At the DFT (r2SCAN) level, rhodium diffusing by the vacancy mechanism in Mo (Im-3m) (substitutional on the Mo site, paired with V_Mo) shows a net atomic charge of Rh from Bader analysis, lowest-energy state of -0.93 e, a m_Rh, lowest-energy state of 0.0 μ_B, a ground-state relaxation volume of -8.1 Å³ and a d_min(Rh-Mo) in the lowest-energy configuration of 2.74 angstrom.